Simulation summary

crystal	space group	method	E_form [eV atom⁻¹]
Hf2C	Fd-3m	r2SCAN	-0.77